DFT results

Within r2SCAN+D3(BJ), a sheet of 2H-SnS2 in P-3m1 (3 layers) is found to have a VBM depth below vacuum of 7.0 eV. Experiment gives SnS2 (P-3m1) an ionisation energy of 6.44 eV (single crystal, 300 K, slight surface contamination, possible band bending, XPS). A neutral Ni-on-Rh antisite in Al10 Ni3 Rh2 in P4/mmm (supercell of 30 atoms) was studied in DFT (PBE), where its N(E) within ~0.4 eV of EF equals 0.439 states/eV per atom. Hf1 O4 Zr1 in P2₁/m was studied in PBE0@PBE, where its theoretical band-gap energy equals 7.0 eV. As3 In5 P2 in R3m was studied in PET-MAD-S 1.6+D3(BJ) (machine-learned potential), where its C44 equals 22.55 GPa, its νH equals 0.315, its Vickers hardness HV from an empirical formula equals 3.911 GPa, its isotropic aggregate VP equals 4.250 km/s, its polycrystalline transverse sound velocity equals 2.208 km/s and its Debye temperature from elastic wave velocities equals 245.5 K. Within DFT (PBE), the Cu1 Ga1 Te2(112̄0) surface in R3̄m (film thickness 6.1 Å) is found to have an E_vac − EF of 4.7 eV. A sheet of Al1 B1 N2 was studied in DFT (PBEsol), where its average nearest-neighbor distance ⟨dNN⟩ equals 1.535 angstrom, its thickness excluding van der Waals radii equals 0.000 angstrom, its average distance from B to its 3 nearest neighbors equals 1.506 angstrom and its average distance from Al to its 3 nearest neighbors equals 1.764 angstrom. Within AM05, a neutral vacancy on the In sublattice (site 1 of 2) in Ga1 In1 P2 in P3m1 (supercell of 32 atoms) (remark: doubtful: the moment doesn't fit the electron count, so bands are partly filled on this k-mesh) is found to have a total spin moment ms of the cell of 0.890 μB and a largest on-site spin moment of 0.285 μB. the Au1 Ge1 Lu1(112̄0) surface in P6₃mc (film thickness 8.9 Å) was studied in DFT (PBE), where its average nearest-neighbor distance ⟨dNN⟩ equals 2.680 angstrom, its distance between the top and bottom atomic planes of the slab equals 7.098 angstrom and its shortest nearest-neighbor distance equals 2.605 angstrom. Ba1 O4 Sr1 Ti1 in I4mm was studied in r2SCAN meta-GGA, where its theoretical max. energy gap near EF equals 2.340 eV and its theoretical HOMO-LUMO gap equals 2.340 eV. A (001) film of Co1 Fe1 (parent-cubic {110} orientation, with a thickness of about 8 Å) was studied in DFT (PBEsol), where its theoretical band-gap energy equals 0.0 eV. Y-site Zr in B1 Rh3 Y1 in R3̄m (substitution level 1/7) was studied in PET-MAD-S 1.6 (machine-learned potential), where its substitution energy E_sub equals -0.2 eV. Within DFT (PBE), Ga1 In1 N2 in Cm is found to have an average distance from Ga to its 4 nearest neighbors of 1.999 angstrom. Within B3LYP, Na1 Nb1 O3 in R3c is found to have a theoretical max. energy gap near EF of 4.435 eV and a theoretical HOMO-LUMO gap of 4.435 eV. Experimentally, Na1 Nb1 O3 (Pbcm) has a band gap of 3.48 eV. Si1 Zr2 in I4/mcm was studied in DFT (PBEsol), where its N(E) within ~0.2 eV of EF equals 0.536 states/eV per atom. Pt3S2Se4 in C2/m was studied in PBE+D3(BJ) (remark: doubtful), where its N(E) within ~0.2 eV of EF equals 0.169 states/eV per atom. Br3 Cd1 Cl3 Cs2 Pb1 in Pmmm was studied in SevenNet-0 (machine-learned potential), where its volume equals 37 Å3/atom. Within r2SCAN meta-GGA, Ce1 Hf3 O8 in Pm3̄m (remark: doubtful: it includes the strain energy of another functional's geometry) is found to have a formation enthalpy of -3.8 eV per atom. Bi4 I1 Na1 O6 in P6/mmm was studied in DFT (PBEsol), where its volume equals 25 Å3/atom. Within DFT (PBEsol), Ge2 Mo1 Si2 W1 in I4₁md is found to have a density of 9.455 g/cm^3, an average nearest-neighbor distance ⟨dNN⟩ of 2.616 angstrom, a unit-cell parameter a of 4.597 angstrom, a lattice parameter c of 16.00 angstrom, an average distance from W to its 10 nearest neighbors of 2.655 angstrom and an average distance from Mo to its 10 nearest neighbors of 2.653 angstrom. Within SevenNet-l3i5 (machine-learned potential), As1 Cu1 Si1 Zr1 in P4/nmm is found to have a formation enthalpy of -0.6 eV per atom. Within DFT (PBEsol), Ge1 Mo1 Si1 in I4mm is found to have a C33 of 433.0 GPa and a C44 of 182.0 GPa. Within DFT (PBEsol), the B1 C2 N1(110) surface in P222₁ (film thickness 10.2 Å) is found to have a theoretical band-gap energy of 0.3 eV. In experiments on bulk B1 C2 N1 (phase not stated), the band gap is 2.0 eV. Within LAK, a neutral Ag vacancy in Li3Ag in Fm-3m (32-atom cell, Ag-rich) (remark: doubtful: it includes the strain energy of another functional's geometry) is found to have an E_form of 0.7 eV. Within MACE-MPA-0 (machine-learned potential), NbWSi4 in Cmmm is found to have a volume of 14 Å3/atom.